First-principles data

With LDA (VWN), we obtain for the (100) surface of Pd2Au3 (space group C2/m) (12.1 Å film) (remark: doubtful) an electronic DOS in a window of about ±0.2 eV centered on the Fermi energy of 0.495 states/eV per atom.